Simulation summary

With r²SCAN, we obtain for a (010)-oriented surface of sodium oxide (NaO) [No. 71] (film thickness 14.5 Å) an electron affinity of 1.99 eV.
With SevenNet-0 (machine-learned potential), we obtain for strontium tin selenide (Sr5SnSe6) [No. 12] a formation energy of -1.79 eV per atom.
With MS1, we obtain for Ca2LaInSeS3 [Pm] (remark: doubtful: the gap is so narrow that the bands may be inverted) a mean electron effective mass of 0.61 electron masses.
Calculations on titanium gallium carbide (Ti3GaC) [No. 127] with HSE yield a theoretical band gap of 0.00 eV.
With MACE-MPA-0 (machine-learned potential), we obtain for lanthanum nickel silicide (La3Ni2Si3) [No. 63] (remark: without LO-TO splitting) a highest zone-center phonon frequency of 348 cm⁻¹.
With HSE, we obtain for a (100)-oriented surface of PbClI [No. 129] (film thickness 11.8 Å) a surface energy of 0.05 J/m².
Calculations on Ta substituting for Zr (14-fold site) in Zr6FeSb2 [P31m] (1 in 18) with GGA-PBEsol yield a density of states within about 0.4 eV of the Fermi level of 0.921 states/eV per atom.
Calculations on hafnium antimonide (Hf5Sb4) [No. 87] with r²SCAN yield a formation energy of -0.49 eV per atom.
Calculations on AlGaGe4Sb2 [I-4] with GGA-PBEsol yield a shear modulus (Hill average) of 33.04 GPa, a Young's modulus (Hill average) of 82.83 GPa, a highest zone-centre vibration of the computed cell of 352.2 cm⁻¹, an energy of mixing from GaGe2Sb and AlGe2Sb in the I-42d structure of 1.004 meV/atom, a Poisson's ratio (Hill average) of 0.254 and a Vickers hardness (empirical estimate) of 4.989 GPa.
With PBEsol+DMFT, we obtain for neutral interstitial nitrogen in intermetallic Mg14MnGa [No. 187] (calculated in a cell of 48 atoms) a largest lasting moment of a d shell in the paramagnet of 3.411 μB and a largest instantaneous moment of a d shell of 3.515 μB.
With HSE, we obtain for a (001)-cut slab of nickel platinum fluoride (Ni2PtF8) (film thickness ~8 Å, plane indexed on the ordered lattice, Br replacing the outermost F atoms) a net magnetic moment of 0.36 μB per atom.
Calculations on Cl substituting for At in Fr2ThAt6 [Fm-3m] (1 in 24) with HSE yield a theoretical widest gap near the Fermi level of 3.546 eV and a theoretical gap between filled and empty levels of 3.546 eV.
Calculations on an ultrathin sheet of ordered Sn0.5Ge0.5SSe [No. 11] (2-layer stack) with r2SCAN+rVV10 yield an ionization potential of 6.16 eV.
With GGA-PBEsol, we obtain for a (11-20)-oriented surface of Hf4C2SbAs [No. 187] (film thickness 8.4 Å) a density of states within about 0.2 eV of the Fermi level of 0.363 states/eV per atom.
With GGA-PBEsol, we obtain for ordered In0.5Al0.25Ga0.25Ag3 [No. 139] (remark: doubtful: two programs disagree under PBEsol) an extinction coefficient at 589 nm of 4.178 and a refractive index at 193 nm of 0.984.
With GAM, we obtain for a neutral vacant ruthenium site in intermetallic Hf2RuZn [No. 123] (calculated in a cell of 32 atoms) a density of states within about 0.4 eV of the Fermi level of 0.493 states/eV per atom.